DFT results

Crystal  Symmetry  System  Method  Remark  Result
cuprite copper(I) oxide  -  vacancy–Cl complex (V_O–Cl_O), charge +1, atom: Cu with 1 Cl at 2.28 Å and 3 Cu at 2.38 to 2.39 Å, 1.2 Å from the defect  PBEsol ΔSCF on r²SCAN geometries  such values missed their lab check, which had only other elements  ΔBE(Cu 2p) vs. defect-free bulk 0.77 eV
diamond cubic silicon  -  Cu–In complex (Cu_i–In_Si), charge 0, atom: Cu with 9 Si at 2.41 to 2.85 Å and 1 In at 2.69 Å, part of the defect  r²SCAN ΔSCF  such values missed their lab check, which had only other elements; one k-point can split like atoms by about 0.3 eV  Cu 2p BE shift referenced to the Cu_i defect with charge +1 -0.51 eV; Cu 2p BE shift due to initial-state effects, relative to the Cu_i defect at q = +1 -0.52 eV; final-state contribution to the Cu 2p core-level shift relative to interstitial Cu in charge state +1 0.01 eV
quartz (silica)  P3_221, #154  Cu–C complex (Cu_i–C_O), charge -1, atom: Cu with 2 O at 1.79 to 1.87 Å, part of the defect  r²SCAN ΔSCF  such values missed their lab check, which had only other elements  Cu 2p BE shift referenced to the Cu_i defect with charge +1 -2.39 eV; Cu 2p BE shift due to initial-state effects, relative to the Cu_i defect at q = +1 -2.02 eV; final-state contribution to the Cu 2p core-level shift relative to interstitial Cu in charge state +1 -0.37 eV